Calculated properties

rev-vdW-DF2 gives the H penetration TS at NiSi₂(111) (Si-terminated) (the most weakly bound atom of an adsorbed layer of 9.8 H atoms/nm² (5 per cell), with the others left on the surface, between its most stable site on the surface and that up to 2.58 Å deep) a height of H above the clean surface's top atoms of -1.29 Å, a distance from H to the nearest Ni of 1.50 Å, a distance from H to the nearest Si of 1.79 Å, a distance from H to the nearest other H of the layer of 2.97 Å and a Bader charge of H of -0.41 e.

rev-vdW-DF2 predicts that the transition state for diffusion of H into the Si-terminated C54-TiSi2(111) surface (axes a < b < c, 1.5 H atoms/nm², between its most stable site up to 2.15 Å deep and that 2.15 to 4.3 Å deep) (remark: the clean surface is partly reconstructed) has a height of H above the clean surface's top atoms of -2.23 Å, a distance from H to the nearest Si of 1.77 Å, a distance from H to the nearest Ti of 1.77 Å and a Bader charge of H of -0.56 e.

rev-vdW-DF2 predicts that an interstitial hydrogen impurity just beneath the (111) face of copper (the most weakly bound atom of an adsorbed layer of 9.9 H atoms/nm² (5 per cell), with the others left on the surface, most stable site up to 2.15 Å deep) has a height of H above the clean surface's top atoms of -0.97 Å, a distance from H to the nearest Cu of 1.83 Å, a distance from H to the nearest other H of the layer of 2.52 Å and a Bader charge of H of -0.23 e.